Simulation summary

Crystal	Theory	Remark	Result	observed
RbTbS2 (10-14) with a CuAl (001) overlayer	r²SCAN+rVV10	this method failed a lab check: work of separation	separation work 1.01 J/m²	-
Fm-3m Au(100) on Fm-3m SrSe(100), fit 2	r²SCAN+rVV10	this method failed a lab check: work of separation	separation work 0.952 J/m²	-
bilayer with LaOI on top of WSi2N4	r²SCAN+rVV10 with HSE06 band edges	this method failed a lab check: barrier for holes	valence band offset Ev(WSi2N4) − Ev(LaOI) 1.30 eV	-
Cr3Si-type Nb3Sb	DFT-r2SCAN	-	bulk modulus 180 GPa	-
P-3m1 CaZn2P2(0001) on F-43m GaP(111)B	r²SCAN+rVV10 with HSE06 band edges	-	valence band offset Ev(CaZn2P2) − Ev(GaP) 0.679 eV; conduction band offset Ec(CaZn2P2) − Ec(GaP) -0.0367 eV	-
Pm-3m MgAg(100) on Pm-3n Mo3Ga(100)	r²SCAN+rVV10	-	separation work 2.72 J/m²; closest atomic contact across the interface 2.54 Å; junction contact potential -0.486 eV	-
Rh (110) on a TiO2 (101) [I4_1/amd] substrate, lattice match 2	r²SCAN+rVV10 with HSE06 band edges	this method failed a lab check: a barrier's change between two metals on one substrate	Schottky barrier Φn 0.345 eV; Schottky barrier Φp 3.25 eV	Rh on TiO2 (rutile): Schottky barrier for electrons 0 eV (n-type, in hydrogen atmosphere)
MoSi2 (101) on a CaCN2 (01-12) substrate	r²SCAN+rVV10 with HSE06 band edges	this method failed a lab check: a barrier's change between two metals on one substrate	Schottky barrier Φn 2.13 eV; Schottky barrier Φp 2.73 eV	-
Fm-3m Ar(110) on Cmcm CaPtO3(110)	r²SCAN+rVV10	-	separation work 0.188 J/m²; closest atomic contact across the interface 3.07 Å; interface dipole potential step ΔV -0.246 eV	-
Fm-3m LaMg3(111) on P63/mmc Ti2AlN(0001)	r²SCAN+rVV10	-	separation work 2.55 J/m²; closest atomic contact across the interface 2.83 Å; junction contact potential -1.98 eV	-
double-layer TaS2	r²SCAN+rVV10	this method failed a lab check: work of separation	interfacial work of separation 0.349 J/m²	-
DyH2 (111) on a SrO (100) substrate	r²SCAN+rVV10 with HSE06 band edges	this method failed a lab check: a barrier's change between two metals on one substrate; 4f levels left out	Schottky barrier Φn 1.28 eV; Schottky barrier Φp 3.50 eV	-
Pnma GaO2H(100) on Pnnm InS(010)	r²SCAN+rVV10	-	separation work 0.765 J/m²; closest atomic contact across the interface 2.24 Å; interface dipole potential step ΔV -1.19 eV	-
Fm-3m Al(111) on Pnna BiTaO4(010)	r²SCAN+rVV10 with HSE06 band edges	this method failed a lab check: a barrier's change between two metals on one substrate	Schottky barrier Φn 1.55 eV; Schottky barrier Φp 2.67 eV	-
Ni3Se2 (11-20) on a ScAlCO (01-12) substrate, lattice match 2	r²SCAN+rVV10 with HSE06 band edges	this method failed a lab check: a barrier's change between two metals on one substrate	Schottky barrier Φn 0.966 eV; Schottky barrier Φp 0.203 eV	-
AlN/Al0.125Ga0.875N on Al0.5Ga0.5N(10−10)	HSE06 with spin–orbit coupling	this method failed a lab check: barrier for holes	valence band offset Ev(AlN) − Ev(Al0.125Ga0.875N) -0.795 eV	-
GaO2H (100)/Mg2Ge (111) interface	r²SCAN+rVV10 with HSE06 band edges	-	valence band offset Ev(GaO2H) − Ev(Mg2Ge) -5.53 eV; conduction band offset Ec(GaO2H) − Ec(Mg2Ge) -0.431 eV	-
GaAs (110)/CuInSe2 (110) interface	r²SCAN+rVV10 with HSE06 band edges	-	valence band offset Ev(GaAs) − Ev(CuInSe2) 0.242 eV; conduction band offset Ec(GaAs) − Ec(CuInSe2) 0.807 eV	-
Sr3As4 (110) with a GaSb (100) overlayer	r²SCAN+rVV10	-	separation work 1.02 J/m²; closest atomic contact across the interface 2.53 Å; interface dipole potential step ΔV 0.935 eV	-
V3B2 (100) on a PdSe2 (001) substrate	r²SCAN+rVV10 with HSE06 band edges	this method failed a lab check: a barrier's change between two metals on one substrate	Schottky barrier Φp 0.0391 eV	-
Au (111) with a Nb3B2 (110) overlayer	r²SCAN+rVV10	-	separation work 4.04 J/m²; closest atomic contact across the interface 2.74 Å; junction contact potential -0.390 eV	-
Ca (111) bonded to ζ-Fe2N-type Mo2C (101)	r²SCAN+rVV10	-	ideal work of separation (W_sep) 2.42 J/m²; Wad (capped at 2γ_metal) 1.12 J/m²; wetting angle θ 0 degrees; interlayer distance at the interface 1.95 Å	-
Si2N2O (110)/SrO2 (001) interface	r²SCAN+rVV10 with HSE06 band edges	-	valence band offset Ev(Si2N2O) − Ev(SrO2) 0.676 eV; conduction band offset Ec(Si2N2O) − Ec(SrO2) 2.62 eV	-
InNbO4 (010)/IrF3 (01-12) interface	r²SCAN+rVV10 with HSE06 band edges	-	valence band offset Ev(InNbO4) − Ev(IrF3) -1.30 eV; conduction band offset Ec(InNbO4) − Ec(IrF3) 0.337 eV	-
P63/mmc GaS(0001) on Fd-3m Si(110)	r²SCAN+rVV10 with HSE06 band edges	-	valence band offset Ev(GaS) − Ev(Si) -0.787 eV; conduction band offset Ec(GaS) − Ec(Si) 0.375 eV	-
CuS2 (100) with a PtSb (10-10) overlayer	r²SCAN+rVV10	-	separation work 0.526 J/m²; closest atomic contact across the interface 2.81 Å; junction contact potential -0.707 eV	-
Fm-3m RbCl(110) on I-42d AgInS2(110)	r²SCAN+rVV10 with HSE06 band edges	-	valence band offset Ev(RbCl) − Ev(AgInS2) -2.66 eV; conduction band offset Ec(RbCl) − Ec(AgInS2) 2.18 eV	-
CaI2 on ZrNCl	r²SCAN+rVV10 with HSE06 band edges	-	conduction band offset Ec(CaI2) − Ec(ZrNCl) 2.11 eV	-
Ag (111) bonded to rhombohedral trifluoride-type AlF3 (11−20)	r²SCAN+rVV10	this method failed a lab check: a work of adhesion's change between two substrates	ideal work of separation (W_sep) 0.270 J/m²; Wad (capped at 2γ_metal) 0.270 J/m²; wetting angle θ 141 degrees	-
CdCl2 on Sb2Te3	r²SCAN+rVV10 with HSE06 band edges	this method failed a lab check: barrier for holes	valence band offset Ev(Sb2Te3) − Ev(CdCl2) 3.75 eV	-
Er2O2Se (01-11)/RbI (100) interface	r²SCAN+rVV10 with HSE06 band edges	4f levels left out	valence band offset Ev(Er2O2Se) − Ev(RbI) 0.993 eV; conduction band offset Ec(Er2O2Se) − Ec(RbI) -0.639 eV	-
I-42m Cu2HgGeS4(001) on Fm-3m Ba2MgWO6(100)	r²SCAN+rVV10	-	separation work 1.00 J/m²; closest atomic contact across the interface 1.90 Å; interface dipole potential step ΔV 2.10 eV	-